Computed values

PET-OMAD-S (machine-learned potential) run on Ga5P2As2Sb (Cm) finished: mean atomic volume = 22.6 Å^3/atom
r²SCAN run on ordered Mg0.5Hg0.25Zn0.25Se (100) surface (I-42m, No. 121), film 11.9 angstroms in thickness finished: computed Eg (direct) = 1.773 eV
DFT-LDA run on RuFeSi (100) surface (Cmcm, No. 63), film 3.8 angstroms in thickness finished: spin polarization ratio near the Fermi energy = 24.86 %, maximum site-projected spin moment = 1.351 μB
LDA+U run on CmO2 (Fm-3m, No. 225), Y incorporated on the Cm sublattice, 1 in every 8 substituted (remark: doubtful) finished: DOS within ~0.4 eV of EF = 0.551 states/eV per atom, spin polarization ratio near the Fermi energy = 99.53 %